First-principles data

r2SCAN molecular dynamics run on rearranged form of amorphous Al2O3 with OH, then modified (OH replaced by Cl: 5.4 per nm²), recoil ejection of AlCl from the surface, kick along the outward normal to the group fragment of 1 Al and 1 Cl as a whole with ligands that it shared with its neighbours, which has 3 Al-O and 1 Cl-Al bonds to the surface and whose Al lies 3.80 Å below the highest atom, 1.11 nm² cell at 0 K, one trajectory after a recoil of 28.84 eV (remark: a learned potential made the glass) finished: magnetic moment within the fragment of 1 Al and 1 Cl's atomic spheres (at 47.98 fs) = 0.52 μB, magnetic moment within the fragment of 1 Al and 1 Cl's atomic spheres (at 56.17 fs) = 0.52 μB, magnetic moment within the fragment of 1 Al and 1 Cl's atomic spheres (at 64.92 fs) = 0.47 μB, magnetic moment within the fragment of 1 Al and 1 Cl's atomic spheres (at 73.92 fs) = 0.40 μB, magnetic moment within the fragment of 1 Al and 1 Cl's atomic spheres (at 84.36 fs) = 0.31 μB, magnetic moment within the fragment of 1 Al and 1 Cl's atomic spheres (at 94.08 fs) = 0.23 μB